Computed values

r2SCAN+rVV10 predicts that the reaction [C6H5N]H* + Y(MeCp)3 → [C6H5N]Y(MeCp)2* + MeCpH (Y(MeCp)3 = tris(methylcyclopentadienyl)yttrium) at a full inhibitor layer of aniline (bound by aniline + OH* → C6H6N* + H2O; 4.2 per nm²) on amorphous HfO$_{2}$ surface bearing 6.7 OH groups per nm² (surface cell area 1.19 nm²) (remark: not checked against measurements; from a constrained structure, not a true saddle; one patch of a glass that a learned potential made) has a transition-state energy relative to the separated reactants of 2.90 eV and a surface reaction barrier starting from the adsorbed state of 3.77 eV. r2SCAN+rVV10 predicts that the reaction [C6H5N]H* + SiH(NMe2)3 → [C6H5N]SiH(NMe2)2* + HNMe2 (SiH(NMe2)3 = tris(dimethylamino)silane) at a full inhibitor layer of aniline (bound by aniline → C6H6N* + ½ H2; 2.7 per nm²) on clean (110) facet of W (surface cell area 1.48 nm²) (remark: not checked against measurements) has a transition-state energy relative to the separated reactants of 1.17 eV, a surface reaction barrier starting from the adsorbed state of 2.01 eV, a reaction energy with the products still adsorbed, referenced to the separated reactants of -0.20 eV and an overall energy change of reaction from isolated reactants to isolated products of 0.11 eV. r2SCAN+rVV10 predicts that the reaction HfCl4 → HfCl3* + Cl* at a full inhibitor layer of thiophene (bound by thiophene → C4H3S* + ½ H2; 4.7 per nm²) on clean (111) facet of Cu (surface cell area 1.48 nm²) (remark: not checked against measurements; the inhibitors move aside, over an unknown barrier) has a transition-state energy relative to the separated reactants of 0.70 eV, a surface reaction barrier starting from the adsorbed state of 1.25 eV, a change in transition-state energy due to the inhibitor (inhibited − uninhibited, most favorable site on each) of 1.81 eV and a reaction energy with the products still adsorbed, referenced to the separated reactants of 0.59 eV. r2SCAN+rVV10 predicts that the reaction [C6H5O3P]H* + MoCl5 → [C6H5O3P]MoCl4* + HCl at a full inhibitor layer of phenylphosphonic acid (bound by PhPO3H2 → PC6H6O3* + ½ H2; 4.5 per nm²), less one molecule per cell, on bare TiN(100) (1.78 nm² cell) (remark: not checked against measurements; an unconfirmed saddle) has a transition-state energy relative to the separated reactants of 0.02 eV.